formula & space group & theory & result \\
\hline
monoclinic Cs$_3$VO$_3$Se & P2$_1$/m & r2SCAN+rVV10 & ⟨q$_{Bader}$⟩(Cs) 0.83 e; ⟨q$_{Bader}$⟩(V) 2.06 e; ⟨q$_{Bader}$⟩(O) -1.13 e; ⟨q$_{Bader}$⟩(Se) -1.17 e \\
BaPdAl4 & Cmcm & r²SCAN & ⟨q$_{Bader}$⟩(Ba) 1.00 e; ⟨q$_{Bader}$⟩(Pd) -3.16 e; ⟨q$_{Bader}$⟩(Al) 0.54 e \\
tetragonal Ti$_2$CuBi$_3$ & P$\bar{4}$m2 & r²SCAN & ⟨q$_{Bader}$⟩(Ti) 1.22 e; ⟨q$_{Bader}$⟩(Cu) -0.31 e; ⟨q$_{Bader}$⟩(Bi) -0.71 e \\
orthorhombic BaRhPdAl$_5$ & Imm2 & r²SCAN & ⟨q$_{Bader}$⟩(Ba) 1.18 e; ⟨q$_{Bader}$⟩(Rh) -3.92 e; ⟨q$_{Bader}$⟩(Pd) -3.39 e; ⟨q$_{Bader}$⟩(Al) 1.23 e \\